{"compound": "BaHgS2", "space_group": "Pmc21", "method": "r2SCAN+rVV10", "remark": "without LO-TO splitting", "highest Γ-point phonon frequency [cm^-1]": 355}
{"compound": "TaOBr₂Cl", "space_group": "C2/m", "method": "r2SCAN+rVV10", "remark": "without LO-TO splitting", "highest Γ-point phonon frequency [cm^-1]": 454}
{"compound": "garnet-type Sr₃Y₂Ge₃O₁₂", "method": "DFT-r2SCAN", "remark": "without LO-TO splitting", "highest Γ-point phonon frequency [cm^-1]": 787}
{"compound": "La4SbTe2Se", "space_group": "P2/m", "method": "r2SCAN+rVV10", "remark": "without LO-TO splitting", "highest Γ-point phonon frequency [cm^-1]": 165}
{"compound": "CsNH₂SO₃", "space_group": "P2₁/c", "method": "DFT-r2SCAN", "remark": "without LO-TO splitting", "highest Γ-point phonon frequency [cm^-1]": 3430}
{"compound": "La6MoO12", "space_group": "R-3", "method": "DFT-r2SCAN", "remark": "without LO-TO splitting", "highest Γ-point phonon frequency [cm^-1]": 722}
{"compound": "NiSnOS", "space_group": "P1̄", "method": "DFT-r2SCAN", "remark": "without LO-TO splitting", "highest Γ-point phonon frequency [cm^-1]": 546}
{"compound": "Li2Si2O5", "space_group": "Ccc2", "method": "DFT-r2SCAN", "remark": "without LO-TO splitting", "highest Γ-point phonon frequency [cm^-1]": 1176}
{"compound": "Zn₂(SeO₄)(TeO₃)", "space_group": "P2₁", "method": "DFT-r2SCAN", "remark": "without LO-TO splitting", "highest Γ-point phonon frequency [cm^-1]": 884}
{"compound": "MnCr₂Se₂S₂", "space_group": "F4̄3m", "method": "DFT-r2SCAN", "remark": "without LO-TO splitting", "highest Γ-point phonon frequency [cm^-1]": 346}
{"compound": "MgSb (magnesium antimonide)", "space_group": "Pbca", "method": "r2SCAN+rVV10", "remark": "without LO-TO splitting", "highest Γ-point phonon frequency [cm^-1]": 281}
{"compound": "Ta9VO25", "space_group": "I-4", "method": "DFT-r2SCAN", "remark": "without LO-TO splitting", "highest Γ-point phonon frequency [cm^-1]": 1030}